With HSE06 hybrid DFT, we obtain for O vacancy with 2 added H atoms near the amorphous ZrO₂/amorphous Al₂O₃ interface (within non-crystalline Al₂O₃, 0.1 Å from interface no. 1) (remark: one site in one model; the passivant doesn't stay bonded at the defect; this method missed its lab check) an isotropic 27Al hyperfine parameter at the most spin-polarized atom in charge state +3 of 344.6 MHz.